{"compound": "W(110) (clean surface)", "system": "reaction HfCp(NMe2)3 → C11H22HfN3* + H* (by C-H scission; HfCp(NMe2)3 = (cyclopentadienyl)tris(dimethylamido)hafnium) at a full inhibitor layer of aniline (bound by aniline → C6H6N* + ½ H2; 2.7 per nm²), less one molecule per cell,, in-plane cell area 1.48 nm², pressure of the gas 10 Pa", "method": "transition-state theory on r²SCAN+rVV10", "remark": "not checked against measurements; an unconfirmed saddle; its electronic state is in doubt; with estimated vibrations", "log10 of the prefactor of the reaction from the adsorbed state in s⁻¹ (250 °C)": 8.2, "log10 of the rate constant of the reaction from the adsorbed state in s⁻¹ (250 °C)": 8.9}
{"compound": "amorphous SiO2 with 4.1×10¹⁴ OH/cm²", "system": "reaction O-[C3H9Si]* + Al(iBu)3 → O-Al(iBu)2* + [C3H9Si]iBu (Al(iBu)3 = triisobutylaluminium) at a full inhibitor layer of (dimethylamino)trimethylsilane (bound by SiMe3(NMe2) + H* → SiC3H9* + C2H7N; 2.8 per nm²), in-plane cell area 1.45 nm², pressure of the gas 10 Pa", "method": "transition-state theory on r²SCAN+rVV10", "remark": "not checked against measurements; from a constrained structure, not a true saddle; one patch of a glass that a learned potential made; the slab has a lower form; with estimated vibrations", "log10 of the net rate per site in s⁻¹, ignoring competing reactions (150 °C)": -22.6, "log10 of the net rate per site in s⁻¹, ignoring competing reactions (250 °C)": -19.0, "log10 of the net rate per site in s⁻¹, ignoring competing reactions (350 °C)": -16.5}
{"compound": "clean TiN (100) facet", "system": "reaction C2H5S* → C2H5* + S* at a full inhibitor layer of diethyl disulfide (bound by Et2S2 → 2 C2H5S*; 2.8 per nm²), slab cell with a surface area of 1.78 nm²", "method": "rev-vdW-DF2//r²SCAN+rVV10", "remark": "r2SCAN+rVV10 missed its lab check on layers' densities and losses; a lower path may exist", "activation barrier [eV]": 1.94}
{"compound": "Ru(0001) (clean surface)", "system": "reaction Rh(acac)3 → C15H20O6Rh* + H* (by C-H scission; Rh(acac)3 = tris(acetylacetonato)rhodium), slab cell with a surface area of 1.57 nm²", "method": "optB88-vdW//r²SCAN+rVV10", "remark": "not checked against measurements", "reaction energy (from the separated reactants to the adsorbed products, with the surface annealed) [eV]": -3.27}
{"compound": "Rh(111) (clean surface)", "system": "bis(ethylcyclopentadienyl)ruthenium adsorbed on a full inhibitor layer of butanethiol (bound by BuSH → C4H9S* + ½ H2; 7.0 per nm²), slab cell with a surface area of 0.99 nm²", "method": "r²SCAN+rVV10", "remark": "r2SCAN+rVV10's magnetism here may be an artefact", "shortest distance from the molecule's H to an inhibitor's H [Å]": 2.27, "height of the precursor's Ru above the undisturbed layer's top heavy atom [Å]": 4.0, "net Bader charge of the adsorbed molecule [e]": 0.00}
{"compound": "amorphous Si3N4 with 4.3×10¹⁴ cm⁻² NH2 and 4.3×10¹⁴ cm⁻² NH", "system": "tricarbonyl(trimethylenemethane)ruthenium adsorbed on a full inhibitor layer of pinacolborane (bound by HBpin + H* → BC6H12O2* + H2; 1.7 per nm²), less one molecule per cell,, slab cell with a surface area of 1.16 nm²", "method": "transition-state theory on ωB97M-V//r²SCAN+rVV10", "remark": "not checked against measurements; one patch of a glass that a learned potential made; the slab has a lower form; with estimated vibrations", "Arrhenius activation energy of molecular desorption (250 °C) [eV]": 0.78, "log10 of the rate constant of molecular desorption in s⁻¹ (150 °C)": 8.2, "log10 of the rate constant of molecular desorption in s⁻¹ (250 °C)": 10.0, "log10 of the rate constant of molecular desorption in s⁻¹ (350 °C)": 11.2}
{"compound": "amorphous HfO2 with 6.7 F per nm²", "system": "reaction MoO2Cl2 → MoO2Cl* + Cl* (with one of the surface's O pulled off it and onto the Mo in the product's settled form), 1.19 nm² cell, gas at 10 Pa", "method": "transition-state theory on HSE06-D3(BJ)//r²SCAN+rVV10", "remark": "r2SCAN+rVV10 missed its lab check on sticking probabilities; includes a rearrangement of the surface; one patch of a glass that a learned potential made; the product can fall back, so it assumes a further step that takes 1 s; the slab has a lower form", "log10 of the net rate per site in s⁻¹, ignoring competing reactions (150 °C)": 4.0, "log10 of the net rate per site in s⁻¹, ignoring competing reactions (250 °C)": 3.8, "log10 of the net rate per site in s⁻¹, ignoring competing reactions (350 °C)": 2.9, "log10 of the net rate per site in s⁻¹, ignoring competing reactions (450 °C)": 0.8}
{"compound": "hydroxylated monoclinic ZrO2(-111), with 4.5 bridging OH per nm², carrying the product of Ru(acac)2(CO)2 → Ru(acac)(CO)2* + acac*", "system": "reaction Ru(acac)(CO)2* + H2 → RuH(CO)2* + Hacac, in-plane cell area 1.33 nm², pressure of the gas 10 Pa", "method": "transition-state theory on HSE06-D3(BJ)//r²SCAN+rVV10", "remark": "not checked against measurements; a higher saddle may lie on the way; the precursor's own reaction is doubtful", "Arrhenius activation energy of the reaction from the adsorbed state (250 °C) [eV]": 1.23, "log10 of the rate constant of the reaction from the adsorbed state in s⁻¹ (250 °C)": -1.5, "log10 of the reverse rate constant in s⁻¹ (250 °C)": 12.4, "log10 of the reaction probability per collision (250 °C)": -14.0}
{"compound": "amorphous Al2O3 with 7.2×10¹⁴ OH/cm²", "system": "reaction [C6H5N]H* + MoO2(acac)2 → [C6H5N]MoO2(acac)* + Hacac (MoO2(acac)2 = bis(acetylacetonato)dioxomolybdenum) at a full inhibitor layer of aniline (bound by aniline + OH* → C6H6N* + H2O; 4.5 per nm²), less one molecule per cell,, slab cell with a surface area of 1.11 nm²", "method": "r²SCAN+rVV10", "remark": "one patch of a glass that a learned potential made; the slab has a lower form", "Bader charge of the reacting N atom at the transition state [e]": -1.54, "Bader charge of the reacting H atom at the transition state [e]": 0.59, "Bader charge of the reacting Mo atom at the transition state [e]": 2.69, "Bader charge of the reacting O atom at the transition state [e]": -1.21}
{"compound": "amorphous WO3 with 4.1 OH per nm² (a model of tungsten's native oxide), carrying the product of O-H* + Ru(EtCp)(NC4H4) → O-Ru(EtCp)* + pyrrole", "system": "H2 adsorbed, 1.46 nm² cell", "method": "transition-state theory on optB88-vdW//r²SCAN+rVV10", "remark": "not checked against measurements; includes a rearrangement of the surface; one patch of a glass that a learned potential made; the reference surface relaxed to a lower form", "Arrhenius activation energy of molecular desorption (250 °C) [eV]": 0.30, "log10 of the rate constant of molecular desorption in s⁻¹ (150 °C)": 11.8, "log10 of the rate constant of molecular desorption in s⁻¹ (250 °C)": 12.4, "log10 of the rate constant of molecular desorption in s⁻¹ (350 °C)": 12.9}
{"compound": "Cu(111) (clean surface)", "system": "reaction HfCl4 → HfCl3* + Cl* at a full inhibitor layer of benzoic acid (bound by PhCOOH → C7H5O2* + ½ H2; 5.4 per nm²), less one molecule per cell,, in-plane cell area 1.48 nm², pressure of the gas 10 Pa", "method": "transition-state theory on r²SCAN+rVV10", "remark": "not checked against measurements; from a constrained structure, not a true saddle; the inhibitors move aside, over an unknown barrier; the product can fall back, so it assumes a further step that takes 1 s; the top may be a constrained point on the way into the layer; with estimated vibrations", "log10 of the net rate per site in s⁻¹, ignoring competing reactions (150 °C)": -8.2, "log10 of the net rate per site in s⁻¹, ignoring competing reactions (250 °C)": -7.5, "log10 of the net rate per site in s⁻¹, ignoring competing reactions (350 °C)": -8.2}
{"compound": "bare Mo(110)", "system": "dicarbonyl(methylcyclopentadienyl)(nitrosyl)molybdenum adsorbed on a full inhibitor layer of (dimethylamino)trimethylsilane (bound by SiMe3(NMe2) → SiC5H14N* + ½ H2; 2.0 per nm²), less one molecule per cell,, 1.54 nm² cell", "method": "r²SCAN+rVV10", "remark": "the adsorbed molecule has taken so much charge that it has all but reacted", "shortest distance from the molecule's Mo to the surface's Mo [Å]": 2.70}
{"compound": "bare CoSi2(111), ending in a Si-Co-Si trilayer", "system": "reaction [C6H5N]H* + HfCl4 → [C6H5N]HfCl3* + HCl at a full inhibitor layer of aniline (bound by aniline → C6H6N* + H*; 3.6 per nm²), 1.10 nm² cell", "method": "optB88-vdW//r²SCAN+rVV10", "remark": "not checked against measurements; from a constrained structure, not a true saddle; the true top may be higher", "transition-state energy (relative to the separated reactants) [eV]": 0.83, "activation barrier (from the adsorbed state) [eV]": 1.57}
{"compound": "θ-TaN(0001), with a full layer of NH in the places of the next N", "system": "reaction N-H* + MoO2Cl2 → N-MoOCl2(OH)*, 0.89 nm² cell, gas at 10 Pa", "method": "transition-state theory on optB88-vdW//r²SCAN+rVV10", "remark": "r2SCAN+rVV10 missed its lab check on sticking probabilities; a structure isn't fully relaxed; crowded by its periodic images; its electronic state is in doubt; the adsorbed molecule is an ion; the product can fall back, so it assumes a further step that takes 1 s", "log10 of the net rate per site in s⁻¹, ignoring competing reactions (150 °C)": -3.1, "log10 of the net rate per site in s⁻¹, ignoring competing reactions (250 °C)": -2.7, "log10 of the net rate per site in s⁻¹, ignoring competing reactions (350 °C)": -3.9, "log10 of the net rate per site in s⁻¹, ignoring competing reactions (450 °C)": -5.2}